Simulation summary

hybrid DFT (HSE06) run on RuAl2 in Pnma finished: DOS within ~0.4 eV of EF = 0.311 states/eV per atom, VRH shear modulus G = 93.03 GPa, E_Hill = 238.1 GPa, energy relative to the Fddd phase = 112.5 meV/atom, Poisson's ratio νH in the Hill approximation = 0.280, isotropic aggregate VP = 6.981 km s⁻¹
DFT (PBEsol) run on CdCu2SiSe4 in Ama2, in the Cu2CdSiS4 lattice finished: DOS within ~0.4 eV of EF = 0.226 states/eV per atom
DFT (PBEsol) run on Mn-Pt-Cd compound MnPt2Cd in P4/mmm finished: DOS within ~0.4 eV of EF = 0.622 states/eV per atom, max. atomic spin moment ms = 3.510 μB
rev-vdW-DF2 run on NTe in P-6m2 finished: DOS within ~0.4 eV of EF = 0.506 states/eV per atom, energy relative to the Cmcm phase = 492.6 meV/atom
vdW-DF-C09 run on HfScCu2Si2 in P21/m finished: DOS within ~0.4 eV of EF = 0.444 states/eV per atom
DFT (PBEsol) run on In3N2Sb in P31m, +2% uniaxial strain along [0001] finished: DOS within ~0.4 eV of EF = 0.238 states/eV per atom, strain energy = 2.734 meV/atom, axial stress under uniaxial loading (tensile positive) = 2.187 GPa
rVV10 run on InSbSe4 in P-1 finished: DOS within ~0.4 eV of EF = 0.402 states/eV per atom
DFT (r2SCAN) run on Al5Ga3N7As in P3m1 finished: DOS within ~0.4 eV of EF = 0.069 states/eV per atom